Simulation summary

1. tetragonal La2NiSnO6 (space group P4/mmm, #123), under 4.5 GPa: DFT (PBEsol) DOS within ~0.2 eV of EF 0.158 states/eV per atom, degree of spin polarisation around EF 11.17 %, highest spin magnetic moment among all atomic sites 0.420 μB
2. tetragonal Au4Ga3Sb (space group I4/mmm, #139), lattice fixed to that of Au4Sn3Sb: DFT (PBEsol) DOS within ~0.2 eV of EF 0.426 states/eV per atom
3. ZrSe (space group P63/mmc): DFT (r2SCAN) DOS within ~0.2 eV of EF 0.363 states/eV per atom, average electron speed at the Fermi level 3.850 10⁵ m/s, Hill-averaged shear modulus GH 72.82 GPa, E_Hill 182.8 GPa, elastic stiffness constant C11 172.3 GPa, elastic stiffness constant C12 92.69 GPa
4. trigonal CoAu5In2Bi2 (space group P3m1, #156), under 2 GPa: WC (remark: doubtful) DOS within ~0.2 eV of EF 0.446 states/eV per atom
5. TiPtSe4 (space group P2/m), at 1.5 GPa: LDA (VWN) DOS within ~0.2 eV of EF 0.360 states/eV per atom
6. tetragonal ordered ZrTa1.5Nb0.5N (space group P4mm, #99), ε_biax = +1.6% in the (001) plane, all other strains zero: r²SCAN+SOC DOS within ~0.2 eV of EF 0.623 states/eV per atom, energy relative to the unstrained structure 10.84 meV/atom, average in-plane normal stress (+ tensile, − compressive) 6.720 GPa
7. cubic YPtAu4 (space group F-43m, #216): DFT (LDA) DOS within ~0.2 eV of EF 0.521 states/eV per atom
8. tetragonal Al4NbC5 (space group I4/m, #87), lattice fixed to that of Hf4NbC5: hybrid DFT (HSE06) DOS within ~0.2 eV of EF 0.443 states/eV per atom
9. orthorhombic TaAsTe (space group Immm, #71): DFT (r2SCAN) DOS within ~0.2 eV of EF 0.457 states/eV per atom
10. tetragonal NbAg (space group P4/mmm, #123): r²SCAN-L DOS within ~0.2 eV of EF 0.972 states/eV per atom, average electron speed at the Fermi level 5.133 10⁵ m/s
11. orthorhombic PbCuPt2O6 (space group Cmmm, #65), lattice fixed to that of PbPdPt2O6: DFT (LDA) (remark: doubtful: the average over energy may be far from the value at the Fermi level itself, and can even change the other way) DOS within ~0.2 eV of EF 0.635 states/eV per atom
12. hexagonal W2N3 (space group P63/mmc, #194), uniaxial strain ε = +1.2% along [0001]: r²SCAN+D3(BJ) DOS within ~0.2 eV of EF 0.355 states/eV per atom, energy relative to the unstrained structure 0.474 meV/atom, stress along the uniaxial loading direction (positive for tension) 1.053 GPa
13. tetragonal WNi4 (space group I4/m, #87), ε_biax = +3% in the (110) plane, all other strains zero: DFT (r2SCAN) DOS within ~0.2 eV of EF 0.955 states/eV per atom, energy relative to the unstrained structure 33.66 meV/atom, average in-plane normal stress (+ tensile, − compressive) 14.95 GPa
14. hexagonal Ti3Ni2Ga3 (space group P-62m, #189): optB88-vdW DOS within ~0.2 eV of EF 0.787 states/eV per atom
15. rhombohedral Ba2PtAl (space group R3m, #160): TASK DOS within ~0.2 eV of EF 0.858 states/eV per atom, average electron speed at the Fermi level 3.042 10⁵ m/s
16. monoclinic PbZn4Se2Te3 (space group C2/m, #12), under 1.5 GPa: DFT (PBEsol) DOS within ~0.2 eV of EF 0.188 states/eV per atom
17. Ta5Al (space group Cmmm), +2.25% uniaxial strain along [010], other dimensions held: DFT (LDA) DOS within ~0.2 eV of EF 0.988 states/eV per atom
18. rhombohedral Ta5CN4 (space group R-3m, #166), under 3 GPa: DFT (r2SCAN) DOS within ~0.2 eV of EF 0.339 states/eV per atom
19. rhombohedral Sc2AsTe (space group R-3m, #166), uniaxial strain ε = +2% along [11-20]: DFT (PBEsol) DOS within ~0.2 eV of EF 0.469 states/eV per atom, average electron speed at the Fermi level 4.673 10⁵ m/s, energy relative to the unstrained structure 2.918 meV/atom, stress along the uniaxial loading direction (positive for tension) 2.086 GPa
20. tetragonal Mg4CuGa (space group I422, #97), (110) biaxial strain, ε = +2.4%: DFT (PBEsol) DOS within ~0.2 eV of EF 0.360 states/eV per atom, average in-plane normal stress (+ tensile, − compressive) 2.411 GPa
21. tetragonal Mn2GeIn (space group P4/mmm, #123): DFT (r2SCAN) DOS within ~0.2 eV of EF 0.654 states/eV per atom, average electron speed at the Fermi level 3.527 10⁵ m/s, degree of spin polarisation around EF -47.35 %, highest spin magnetic moment among all atomic sites 2.816 μB
22. tetragonal TiTa4Cr5 (space group P4/mmm, #123): DFT (r2SCAN) DOS within ~0.2 eV of EF 1.249 states/eV per atom
23. Fe4Pt3Ni (space group Pmmm): AM05 DOS within ~0.2 eV of EF 0.714 states/eV per atom, degree of spin polarisation around EF -43.71 %, highest spin magnetic moment among all atomic sites 2.921 μB
24. monoclinic HgInPb (space group C2/m, #12): DFT (PBEsol) DOS within ~0.2 eV of EF 0.449 states/eV per atom